clean NiAl(110) surface, F atom (bonded to 2 Al of the surface; one of 2 alike) of reacted NF3 (split into N (on Al and Ni) and 3 × F (on Al)), surface concentration Γ = 1.08 nm⁻² / r2SCAN+rVV10 (remark: other products may be lower) / min. F-Al bond length (to surface): 1.83 angstrom / maximum bond length r_max(F–Al_surf): 1.96 angstrom / vertical distance above the highest heavy atom of the adsorbate-free surface: 1.5 angstrom
dissociation of adsorbed Si2H6 into 2 adsorbed SiH3 on the Co/Si-terminated CoSi(100) surface / harmonic transition-state theory on RPBE//rev-vdW-DF2 (remark: it probably has a faster way to split) / log₁₀ of the forward rate constant k_f (s⁻¹) at 200 °C: 5.7 / log₁₀ of the forward rate constant k_f (s⁻¹) at 300 °C: 6.8 / log₁₀ of the forward rate constant k_f (s⁻¹) at 400 °C: 7.6 / log10 of the reverse rate constant in s⁻¹ at 300 °C, per site at unit coverages: 6.6 / log10 of the reactive sticking coefficient at 300 °C: 0.0
yttrium aluminum garnet (YAG), substitutional La impurity at the Y site (La_Y) / DD-RSH-CAM (remark: not converged with the cell's size; less sure for a partly filled d or f shell; the carriers may be the host's own; a charge may not be stable; the host's gap may be too wide) / (0/1−) defect level above the top of the valence band: 7.46 eV / (0/1−) defect level below the bottom of the conduction band: 0.63 eV
the reaction SiH3N(C(CH3)(NCH(CH3)2))(CH(CH3)2)* → iPr-amd* + SiH3* on Si-terminated CoSi2(111), iPr-amd: N,N'-diisopropylacetamidinate / r2SCAN+rVV10//rev-vdW-DF2 (remark: the same calculation in rev-vdW-DF2 missed its lab check) / forward barrier E_a,fwd, referenced to the adsorbed reactant: 0.82 eV / transition-state energy relative to the gas-phase reactant: -0.30 eV
amorphous In-Ga-Zn-O (In:Ga:Zn = 5:1:6), Zn atom (neighbours O at 1.90, 1.92 and 1.92 Å; nearest metal In at 2.73 Å; 1.96 Å from the defect) at an O vacancy (charge +1; the missing O was bonded to 2 In and 2 Zn; nearest metals Zn at 2.0 Å, In at 2.0 Å, In at 2.1 Å, Zn at 2.2 Å and Zn at 3.1 Å) / r2SCAN meta-GGA (remark: a learned potential made the glass; it may ionize in a larger cell; this form is never the stable one in HSE06) / spin-up minus spin-down s-electron count in the atomic PAW sphere: 0.035 electrons / atomic p spin population (PAW sphere): 0.047 electrons / d contribution to the atomic spin moment inside the PAW sphere: 0.010 electrons
perovskite LaAlO3, (001) film at -3% biaxial strain, space group I4/mcm / r2SCAN+rVV10 (remark: not checked against measurements) / E(strained) − E(stress-free): 116.7 meV per formula unit / average in-plane stress (tensile positive): -12.7 GPa
wurtzite ZnO [P63mc], Au on Zn's site, charge 0, spin 1/2, about Cs symmetry, nucleus: O with 4 Zn at 1.98 Å, 3.23 Å from the atom with the most spin / HSE06 hybrid DFT / eQV_zz/h at the ¹⁷O nucleus: -0.45 MHz / electric field gradient asymmetry parameter: 0.77 / Voronoi atomic spin population ρ: 0.009 electrons / site-projected net spin of s character (PAW sphere): 0.001 electrons / PAW-sphere p spin population of the atom: 0.006 electrons
hydroxylated α-cristobalite SiO2(101) with 4.9 single silanols per nm², reaction O-AlMe(OiPr)* + O3 → O-Al(OiPr)(CH2-OOOH)* (oxidant's insertion; following O-H* + AlMe2(OiPr) → O-AlMe(OiPr)* + CH4; the grafted Al is bonded to one O and one OH of the surface), slab model with a 1.63 nm² lateral cell / transition-state theory on r2SCAN+rVV10 (remark: not checked against measurements; one determinant describes ozone poorly) / log10 of the reaction rate per free site in s⁻¹ from the gas at 1 Torr and 100 °C: 1.3 / log10 of the reaction rate per free site in s⁻¹ from the gas at 1 Torr and 200 °C: 1.4 / log10 of the reaction rate per free site in s⁻¹ from the gas at 1 Torr and 300 °C: 1.5 / log10 of the reaction rate per free site in s⁻¹ from the gas at 1 Torr and 400 °C: 1.6 / log10 k (s⁻¹) for barrier crossing from the adsorbed state, 100 °C: 6.5 / log10 k (s⁻¹) for barrier crossing from the adsorbed state, 200 °C: 7.7